- ordered Sn0.5Si0.5O2(001) surface [P-421m], 11.9 Å thick layer: r2SCAN+D3(BJ)-ATM ionization potential (IP) 5.41 eV
- Hf2ZrSe2S3Te, freestanding sheet: LDA ionization potential (IP) 5.41 eV
- LiSbSe2, freestanding sheet: PBE0@PBE ionization potential (IP) 4.73 eV
- CdCl2-type cobaltous chloride, freestanding sheet, layer count 4: rev-vdW-DF2 ionization potential (IP) 6.39 eV